Simulation summary

| formula | space group | system | method | remark | log₁₀(N_vac/N_host) for a trapped C fraction of 0.5 at T = 100 °C | log₁₀(N_vac/N_host) for a trapped C fraction of 0.5 at T = 400 °C | log₁₀(N_vac/N_host) for a trapped C fraction of 0.5 at T = 800 °C |
|---|---|---|---|---|---|---|---|
| Nb | Im-3m | C trapped at a vacancy | r²SCAN | not checked against measurements | -6.3 | -3.9 | -2.8 |